Calculations on Pt1 Rh1 Sb2 (P-3m1) with PBEsol + spin-orbit coupling yield a superconducting temperature at other mu star (0.10) of 3.0 K and a superconducting temperature at other mu star (0.16) of 1.5 K.

Calculations on Au1 Ga2 La1 Pt1 (P4/nmm) with PBEsol + spin-orbit coupling yield a superconducting temperature at other mu star (0.10) of 3.1 K and a superconducting temperature at other mu star (0.16) of 1.7 K.

Calculations on Au1 Ba1 Ga1 (P2_13) with r²SCAN yield a superconducting temperature at other mu star (0.10) of 0.00 K and a superconducting temperature at other mu star (0.16) of 0.00 K.

Calculations on Ga3 Pt2 Ru1 Sc3 (P-62m) with PBEsol + spin-orbit coupling yield a superconducting temperature at other mu star (0.10) of 1.9 K and a superconducting temperature at other mu star (0.16) of 0.59 K.